First-principles data

compound; space group; theory; mean distance from the Hf site to its 5 nearest neighbours [Å]
K2Hf2O5; C2/m; DFT (r2SCAN); 2.028